First-principles data

- a shorted capacitor of polar (Pca21) Hf0.5Zr0.5O2 (111) between Ru(0001) electrodes, 6 cation planes thick, ordered alloy, hcp Ru strained to fit the film, abrupt single-domain model, polarization counted from cubic fluorite, with Ge in place of all the outermost cations at its top interface, at the top electrode: PBEsol on r2SCAN+rVV10 geometries (remark: the same calculation in r2SCAN+rVV10 missed its lab check; includes any change in the interface's bonding) electron barrier with polarization pointing away from the electrode minus that with it pointing toward the electrode 0.14 eV
- orthorhombic (Pca2_1) HfO₂(111) ferroelectric capacitor with Ru(0001) electrodes at zero bias, 6 cation planes thick, hcp Ru strained to fit the film, abrupt single-domain model, polarization counted from cubic fluorite, with 1/2 O added and 1/2 H added for each outermost cation at its top interface, at the top electrode: RPBE on r2SCAN+rVV10 geometries (remark: the same calculation in r2SCAN+rVV10 missed its lab check; includes any change in the interface's bonding) electron barrier with polarization pointing away from the electrode minus that with it pointing toward the electrode 0.16 eV
- PbZr₀.₅Ti₀.₅O₃(001) thin-film capacitor (polar tetragonal P4mm phase) with TiC(001) electrodes at zero bias (short circuit), 16 cation planes thick, ending in (Zr,Ti)O2 below and PbO above, ordered alloy, rock-salt TiC strained to fit the film, abrupt single-domain model, at the top electrode: PBEsol on r2SCAN+rVV10 geometries (remark: the same calculation in r2SCAN+rVV10 missed its lab check; the electrode is strained by up to 7.7%; carriers spilled into the film in r2SCAN+rVV10, so barriers and fields reflect a pinned band edge, not the interface; includes any change in the interface's bonding) electron barrier with polarization pointing away from the electrode minus that with it pointing toward the electrode 1.52 eV
- a shorted capacitor of wurtzite Al0.67Sc0.33N (0001) between Pt(111) electrodes, 8 cation planes thick, ordered alloy with zigzag chains of the rarer cation, fcc Pt strained to fit the film, single domain, with 1/3 O added for each outermost cation at its top interface, at the top electrode: TASK on r2SCAN+rVV10 geometries (remark: the same calculation in r2SCAN+rVV10 missed its lab check; an interface reacted; includes any change in the interface's bonding) electron barrier with polarization pointing away from the electrode minus that with it pointing toward the electrode 0.63 eV
- orthorhombic (Pca2_1) HfO₂(001) ferroelectric capacitor with W(110) electrodes at zero bias, 8 cation planes thick, bcc W strained to fit the film, abrupt single-domain model, polarization counted from cubic fluorite, with 1/2 O removed and 1/2 N added for each outermost cation at its top interface, at the bottom electrode: PBEsol on r2SCAN+rVV10 geometries (remark: the same calculation in r2SCAN+rVV10 missed its lab check; includes any change in the interface's bonding) electron barrier with polarization pointing away from the electrode minus that with it pointing toward the electrode -0.59 eV
- a shorted capacitor of polar (Pca21) Hf0.5Zr0.5O2 (001) between W(110) electrodes, 8 cation planes thick, ordered alloy, bcc W strained to fit the film, abrupt single-domain model, polarization counted from cubic fluorite, with Hf in place of all the outermost cations at its top interface, at the top electrode: LDA on r2SCAN+rVV10 geometries (remark: the same calculation in r2SCAN+rVV10 missed its lab check; includes any change in the interface's bonding) electron barrier with polarization pointing away from the electrode minus that with it pointing toward the electrode -0.46 eV
- a shorted capacitor of polar (Pca21) Hf0.5Zr0.5O2 (001) between NbN(001) electrodes, 8 cation planes thick, ordered alloy, rock-salt NbN strained to fit the film, abrupt single-domain model, polarization counted from cubic fluorite: RPBE on r2SCAN+rVV10 geometries (remark: the same calculation in r2SCAN+rVV10 missed its lab check; the electrode is strained by up to 6.6%; includes any change in the interface's bonding) electron barrier with polarization pointing away from the electrode minus that with it pointing toward the electrode 1.11 eV
- orthorhombic (Pca2_1) ZrO₂(001) ferroelectric capacitor with W(110) electrodes at zero bias, 8 cation planes thick, bcc W strained to fit the film, abrupt single-domain model, polarization counted from cubic fluorite, with 1 O removed for each outermost cation at its top interface, at the bottom electrode: r2SCAN+rVV10 (remark: this method missed its lab check; includes any change in the interface's bonding) electron barrier with polarization pointing away from the electrode minus that with it pointing toward the electrode -0.53 eV, effective screening length -0.047 angstrom
- short-circuited W(110)/wurtzite ZnO(0001)/W(110) capacitor, 8 cation planes thick, bcc W strained to fit the film, single domain: LDA on r2SCAN+rVV10 geometries (remark: the same calculation in r2SCAN+rVV10 missed its lab check; an interface reacted; sensitive to the k-mesh; a band edge is near the Fermi level in r2SCAN+rVV10, so carriers may spill into the film; includes any change in the interface's bonding) electron barrier with polarization pointing away from the electrode minus that with it pointing toward the electrode -0.15 eV
- wurtzite Al₀.₆₇Sc₀.₃₃N(0001) grown on Mo(110) and capped with Al(111), under short-circuit conditions, 8 cation planes thick, ordered alloy with zigzag chains of the rarer cation, bcc Mo and fcc Al strained to fit the film, abrupt single-domain model, at the bottom electrode: PBEsol with a finer k-mesh on r2SCAN+rVV10 geometries (remark: the same calculation in r2SCAN+rVV10 missed its lab check; an electrode reconstructed; includes any change in the interface's bonding) electron barrier with polarization pointing away from the electrode minus that with it pointing toward the electrode -0.41 eV
- short-circuited TaC(111)/Hf₀.₅Zr₀.₅O₂(001)/TaC(111) capacitor with a polar Pca2_1 film and C-terminated electrodes, 8 cation planes thick, ordered alloy, rock-salt TaC strained to fit the film, single domain, polarization counted from cubic fluorite: r2SCAN+rVV10 (remark: this method missed its lab check; an electrode reconstructed; an interface reacted; includes any change in the interface's bonding) electron barrier with polarization pointing away from the electrode minus that with it pointing toward the electrode -0.54 eV, effective screening length -0.039 angstrom
- wurtzite-phase ZnO (0001) layer between two grounded N-terminated MoN (0001) contacts, 8 cation planes thick, NiAs-type MoN strained to fit the film, abrupt single-domain model: RPBE on r2SCAN+rVV10 geometries (remark: the same calculation in r2SCAN+rVV10 missed its lab check; an electrode reconstructed; carriers spilled into the film in r2SCAN+rVV10, so barriers and fields reflect a pinned band edge, not the interface; includes any change in the interface's bonding) electron barrier with polarization pointing away from the electrode minus that with it pointing toward the electrode 0.49 eV
- orthorhombic (Pca2_1) ZrO₂(001) ferroelectric capacitor with Ti(0001) electrodes at zero bias, 8 cation planes thick, hcp Ti strained to fit the film, abrupt single-domain model, polarization counted from cubic fluorite: PBEsol on r2SCAN+rVV10 geometries (remark: the same calculation in r2SCAN+rVV10 missed its lab check; includes any change in the interface's bonding) electron barrier with polarization pointing away from the electrode minus that with it pointing toward the electrode 0.30 eV
- short-circuited IrO₂(100)/Hf₀.₅Zr₀.₅O₂(001)/IrO₂(100) capacitor with a polar Pca2_1 film and O-terminated electrodes, 8 cation planes thick, ordered alloy, rutile IrO2 strained to fit the film, abrupt single-domain model, polarization counted from cubic fluorite, with 1/2 O removed for each outermost cation at its top interface, at the bottom electrode: PBEsol with a finer k-mesh on r2SCAN+rVV10 geometries (remark: the same calculation in r2SCAN+rVV10 missed its lab check; an electrode reconstructed; includes any change in the interface's bonding) electron barrier with polarization pointing away from the electrode minus that with it pointing toward the electrode 2.04 eV
- short-circuited W(110)/wurtzite Al₀.₆₇Sc₀.₃₃N(0001)/W(110) capacitor, 8 cation planes thick, ordered alloy with zigzag chains of the rarer cation, bcc W strained to fit the film, abrupt single-domain model, with 1/3 N added for each outermost cation at its top interface, at the bottom electrode: r2SCAN+rVV10 (remark: this method missed its lab check; includes any change in the interface's bonding) electron barrier with polarization pointing away from the electrode minus that with it pointing toward the electrode -0.53 eV, effective screening length -0.021 angstrom
- a shorted capacitor of polar (Pca21) Hf0.5Zr0.5O2 (111) between Ir(111) electrodes, 6 cation planes thick, ordered alloy, fcc Ir strained to fit the film, abrupt single-domain model, polarization counted from cubic fluorite, with 1/2 O removed for each outermost cation at its top interface, at the top electrode: LDA on r2SCAN+rVV10 geometries (remark: the same calculation in r2SCAN+rVV10 missed its lab check; includes any change in the interface's bonding) electron barrier with polarization pointing away from the electrode minus that with it pointing toward the electrode 0.01 eV
- short-circuited TiN(111)/Al₀.₆₇Sc₀.₃₃N(0001)/TiN(111) capacitor with a wurtzite film and Ti-terminated electrodes, 8 cation planes thick, ordered alloy with zigzag chains of the rarer cation, rock-salt TiN strained to fit the film, abrupt single-domain model, with Sc in place of all the outermost cations at its top interface, at the bottom electrode: PBEsol on r2SCAN+rVV10 geometries (remark: the same calculation in r2SCAN+rVV10 missed its lab check; the electrode is strained by up to 5.6%; carriers spilled into the film in r2SCAN+rVV10, so barriers and fields reflect a pinned band edge, not the interface; includes any change in the interface's bonding) electron barrier with polarization pointing away from the electrode minus that with it pointing toward the electrode -1.22 eV
- a shorted capacitor of polar (Pca21) ZrO2 (001) between Ti-ended TiN(111) electrodes, 8 cation planes thick, rock-salt TiN strained to fit the film, abrupt single-domain model, polarization counted from cubic fluorite, with 1/2 O added for each outermost cation at its top interface, at the bottom electrode: r2SCAN+rVV10 (remark: this method missed its lab check; a band edge is near the Fermi level in r2SCAN+rVV10, so carriers may spill into the film; electrons in the film probably pin an interface's barrier; includes any change in the interface's bonding) electron barrier with polarization pointing away from the electrode minus that with it pointing toward the electrode 0.66 eV
- shorted capacitor of polar (Pca21) Hf0.5Zr0.5O2 (001) on Ti-ended TiN(111) and under Ir(111), 8 cation planes thick, ordered alloy, rock-salt TiN and fcc Ir strained to fit the film, abrupt single-domain model, polarization counted from cubic fluorite, at the top electrode: r2SCAN+rVV10 (remark: this method missed its lab check; the top electrode is strained by up to 6.9%; includes any change in the interface's bonding) electron barrier with polarization pointing away from the electrode minus that with it pointing toward the electrode -0.84 eV, effective screening length -0.070 angstrom
- a shorted capacitor of polar (Pca21) Hf0.5Zr0.5O2 (001) between Ta-ended TaN(111) electrodes, 8 cation planes thick, ordered alloy, rock-salt TaN strained to fit the film, abrupt single-domain model, polarization counted from cubic fluorite, with 1/2 F added for each outermost cation at its top interface, at the bottom electrode: r2SCAN+rVV10 (remark: this method missed its lab check; an electrode reconstructed; includes any change in the interface's bonding) electron barrier with polarization pointing away from the electrode minus that with it pointing toward the electrode -0.78 eV, effective screening length -0.062 angstrom
- polar orthorhombic Hf₀.₅Zr₀.₅O₂(111) thin film (space group Pca2_1) with platinum (111) top and bottom electrodes shorted together, 6 cation planes thick, ordered alloy, fcc Pt strained to fit the film, abrupt single-domain model, polarization counted from cubic fluorite, with 1 O added for each outermost cation at its top interface, at the bottom electrode: RPBE on r2SCAN+rVV10 geometries (remark: the same calculation in r2SCAN+rVV10 missed its lab check; an electrode reconstructed; includes any change in the interface's bonding) electron barrier with polarization pointing away from the electrode minus that with it pointing toward the electrode 0.19 eV
- wurtzite-phase Zn₀.₆₇Mg₀.₃₃O (0001) layer between two grounded Ti (0001) contacts, 8 cation planes thick, ordered alloy with zigzag chains of the rarer cation, hcp Ti strained to fit the film, single domain: PBEsol on r2SCAN+rVV10 geometries (remark: the same calculation in r2SCAN+rVV10 missed its lab check; an electrode reconstructed; an interface reacted; a band edge is near the Fermi level in r2SCAN+rVV10, so carriers may spill into the film; includes any change in the interface's bonding) electron barrier with polarization pointing away from the electrode minus that with it pointing toward the electrode -0.20 eV
- a shorted capacitor of wurtzite Al0.86B0.14N (0001) between Ti-ended TiN(111) electrodes, 8 cation planes thick, ordered alloy with zigzag chains of the rarer cation, rock-salt TiN strained to fit the film, single domain: LDA on r2SCAN+rVV10 geometries (remark: the same calculation in r2SCAN+rVV10 missed its lab check; an interface reacted; includes any change in the interface's bonding) electron barrier with polarization pointing away from the electrode minus that with it pointing toward the electrode -0.38 eV
- a shorted capacitor of wurtzite Al0.67Sc0.33N (0001) between Ru(0001) electrodes, 8 cation planes thick, ordered alloy with zigzag chains of the rarer cation, hcp Ru strained to fit the film, abrupt single-domain model, with 1 N added for each outermost cation at its top interface, at the bottom electrode: TASK on r2SCAN+rVV10 geometries (remark: the same calculation in r2SCAN+rVV10 missed its lab check; includes any change in the interface's bonding) electron barrier with polarization pointing away from the electrode minus that with it pointing toward the electrode -0.05 eV
- a shorted capacitor of polar (Pca21) Hf0.5Zr0.5O2 (001) between Zr-ended ZrB2(0001) electrodes, 8 cation planes thick, ordered alloy, AlB2-type ZrB2 strained to fit the film, abrupt single-domain model, polarization counted from cubic fluorite: TASK on r2SCAN+rVV10 geometries (remark: the same calculation in r2SCAN+rVV10 missed its lab check; includes any change in the interface's bonding) electron barrier with polarization pointing away from the electrode minus that with it pointing toward the electrode 0.80 eV
- Pca2_1 ZrO₂(001) ferroelectric capacitor with WSi₂(110) top and bottom electrodes in short circuit, 8 cation planes thick, tetragonal WSi2 strained to fit the film, abrupt single-domain model, polarization counted from cubic fluorite: PBEsol on r2SCAN+rVV10 geometries (remark: the same calculation in r2SCAN+rVV10 missed its lab check; the electrode is strained by up to 7.2%; includes any change in the interface's bonding) electron barrier with polarization pointing away from the electrode minus that with it pointing toward the electrode -1.00 eV
- a shorted capacitor of polar (Pca21) Hf0.5Zr0.5O2 (001) between Mo(110) electrodes, 8 cation planes thick, ordered alloy, bcc Mo strained to fit the film, abrupt single-domain model, polarization counted from cubic fluorite, with Ta in place of the metal of the electrode's first plane at its top interface, at the top electrode: PBEsol with a finer k-mesh on r2SCAN+rVV10 geometries (remark: the same calculation in r2SCAN+rVV10 missed its lab check; includes any change in the interface's bonding) electron barrier with polarization pointing away from the electrode minus that with it pointing toward the electrode 0.07 eV
- short-circuited TiN(111)/HfO₂(001)/TiN(111) capacitor with a polar Pca2_1 film and Ti-terminated electrodes, 8 cation planes thick, rock-salt TiN strained to fit the film, abrupt single-domain model, polarization counted from cubic fluorite, with 1/2 O removed and 1/2 N added for each outermost cation at its top interface, at the top electrode: spin-polarized r2SCAN+rVV10 on geometries relaxed without spin (remark: the same calculation in r2SCAN+rVV10 missed its lab check; a band edge is near the Fermi level in r2SCAN+rVV10, so carriers may spill into the film; electrons in the film probably pin an interface's barrier; includes any change in the interface's bonding) electron barrier with polarization pointing away from the electrode minus that with it pointing toward the electrode 1.29 eV
- short-circuited MIM structure (insulator: wurtzite ZnO(0001), electrodes: RuAl(110)), 8 cation planes thick, CsCl-type RuAl strained to fit the film, abrupt single-domain model: LDA on r2SCAN+rVV10 geometries (remark: the same calculation in r2SCAN+rVV10 missed its lab check; the electrode is strained by up to 6.2%; an electrode reconstructed; carriers spilled into the film in r2SCAN+rVV10, so barriers and fields reflect a pinned band edge, not the interface; includes any change in the interface's bonding) electron barrier with polarization pointing away from the electrode minus that with it pointing toward the electrode -1.01 eV
- short-circuited TiC(111)/Zn₀.₆₇Mg₀.₃₃O(0001)/TiC(111) capacitor with a wurtzite film and C-terminated electrodes, 8 cation planes thick, ordered alloy with zigzag chains of the rarer cation, rock-salt TiC strained to fit the film, single domain: RPBE on r2SCAN+rVV10 geometries (remark: the same calculation in r2SCAN+rVV10 missed its lab check; the electrode is strained by up to 6.1%; an electrode reconstructed; an interface reacted; a band edge may be pinned at the Fermi level; includes any change in the interface's bonding) electron barrier with polarization pointing away from the electrode minus that with it pointing toward the electrode 1.15 eV
- orthorhombic (Pca2_1) HfO₂(001) ferroelectric capacitor with Re(0001) electrodes at zero bias, 8 cation planes thick, hcp Re strained to fit the film, abrupt single-domain model, polarization counted from cubic fluorite: LDA on r2SCAN+rVV10 geometries (remark: the same calculation in r2SCAN+rVV10 missed its lab check; the electrode is strained by up to 5.3%; includes any change in the interface's bonding) electron barrier with polarization pointing away from the electrode minus that with it pointing toward the electrode -1.23 eV
- a shorted capacitor of wurtzite Ga0.67Sc0.33N (0001) between N-ended ZrN(111) electrodes, 8 cation planes thick, ordered alloy with zigzag chains of the rarer cation, rock-salt ZrN strained to fit the film, abrupt single-domain model: PBEsol with a finer k-mesh on r2SCAN+rVV10 geometries (remark: the same calculation in r2SCAN+rVV10 missed its lab check; an electrode reconstructed; includes any change in the interface's bonding) electron barrier with polarization pointing away from the electrode minus that with it pointing toward the electrode 1.41 eV